Q: What does B1WC give for Ba2Sr2O3 (space group Cmm2) (remark: doubtful: it includes the strain energy of another functional's geometry)?
A: The energy of mixing from Ba4O3 and Sr4O3 in the P-43m structure is 3.444 meV/atom.